* the second transition state in the aqueous cleavage of the Si-Ge bond of SiH3-GeH3 (a cluster model of SiGe) by water (helped by NH3), 3 further explicit waters, etchant at 1 mol/L, direct path with no adduct; at this point: H transfer: B3LYP-D4/C-PCM Si–Ge(leaving group) distance 4.175 Å, imaginary-mode frequency ν_i (magnitude) 1292 cm^-1
* otherwise H-terminated Ge(001)-(2×1), reaction B2H6(g) → BH3* + BH3(g) (dissociative adsorption; one BH3 stays on the Ge atom) at the two atoms of one dimer (bare Ge and bare Sn), surface supercell of 2.56 nm²: r²SCAN+rVV10 (remark: not checked against measurements) adsorption energy of the reactant before it reacts (negative values mean binding) -0.33 eV, energy of reaction between isolated reactants and isolated products 1.07 eV, energy of the separated products relative to the separated reactants, at the best site found 0.85 eV
* regular As-As bond with added H and F near the interface of Al2O3 on As-terminated In0.5Ga0.5As(001), interface 1 (Al₂O₃ on the upper As-terminated In₀.₅Ga₀.₅As(001) face), 1.2 Å into the In₀.₅Ga₀.₅As: HSE (remark: one site in one model; includes a wider rearrangement of the stack; not checked against measurements) energy released on binding free H and F atoms, with the system held at charge +1 throughout 7.37 eV, energy released on binding free H and F atoms, with the system held at charge 0 throughout 7.46 eV, binding energy (positive if bound) relative to a free H atom and a free F atom (Fermi level at the VBM of In0.5Ga0.5As) 7.46 eV, binding energy (positive if bound) relative to a free H atom and a free F atom (Fermi level at mid-gap of In0.5Ga0.5As) 7.46 eV, binding energy (positive if bound) relative to a free H atom and a free F atom (Fermi level at the CBM of In0.5Ga0.5As) 7.46 eV
* interstitial H atom near the interface of HfO₂ with GaAs(110), 1.7 Å into the amorphous HfO2 from interface 2, the lower (110) face of GaAs against HfO2, bonded to 1 O at charge +1, bonded to 1 Ga + 1 Hf at charge -1: HSE (remark: one site in one model; one charge is only metastable; the H stays a proton, with its electrons on the stack's own atoms; this method missed its lab check) vertical transition level relative to the valence band maximum of GaAs, q = 0 → +1 0.92 eV, structural relaxation energy after vertical charging, q = 0 to q = +1 0.64 eV, ΔQ between the relaxed geometries of charge states +1 and 0 5.5 amu^½ Å
* amorphous In-Ga-Zn oxide (In:Ga:Zn = 3:1:1), O atom (neighbours Zn at 1.85 Å (which has 4 O), Zn at 1.95 Å (4 O), In at 2.15 Å (5 O); 2.55 Å from the defect) at interstitial H (charge -1; as H on metal; nearest metals Zn at 1.6 Å, In at 1.9 Å, In at 2.3 Å, Zn at 3.0 Å and Zn at 3.5 Å): LAK ΔSCF on r²SCAN geometries (remark: not checked against measurements; a learned potential made the glass; usually not the lowest form at this charge; without the cell's charged background, about 0.2 eV higher per unit of positive charge) oxygen 1s core-level binding energy minus its mean value in the film without defects -1.16 eV
* IGZO (InGaZnO₄) (space group P2/m), vacancy–Si complex (V_{In}–Si_{Ga}), with an ordered cation distribution, In sublattice site surrounded by 6 O at 2.19 Å on average, net spin moment 1 μB when the charge is -1 and 0 μB when it is -2: r²SCAN (remark: from an extrapolated curve; such values missed their lab check) E_rel (q = -1, from the q = -2 geometry) 0.35 eV, S (q = -1, from the q = -2 geometry) 7.1
* hafnium orthosilicate (HfSiO₄) (space group I4₁/amd), Y–P complex (Y_{Hf}–P_{Si}), charge -1, spin 1/2, about C1 symmetry, nucleus: Hf with 8 O at 2.08 to 2.28 Å, 3.45 Å from the atom with the most spin: DD-PBE0 on HSE06 geometries (remark: this charge is never the stable one; the isotropic part lacks core polarization) Hf-177 isotropic HFCC -7.05 MHz, ¹⁷⁷Hf anisotropic hyperfine parameter b (A∥ = a + 2b) 0.27 MHz
* α-quartz silicon dioxide (space group P3₂21), Na–N complex (Naᵢ–N_{O}), energetically preferred configuration in each charge state: DD-r²SCAN (remark: not checked against measurements) defect relaxation volume in charge state +1 at E_F = E_VBM 17.9 Å^3, defect relaxation volume in charge state +1 at E_F = E_CBM 38.5 Å^3